First-principles data

LiMg(NH3)2(BH4)3 in P6_3/m
functional: r2SCAN meta-GGA
mean on-site interatomic force constant (IFC) for Li: 25 N/m
mean on-site interatomic force constant (IFC) for Mg: 136 N/m
mean on-site interatomic force constant (IFC) for B: 501 N/m
mean on-site interatomic force constant (IFC) for N: 819 N/m
mean on-site interatomic force constant (IFC) for H: 186 N/m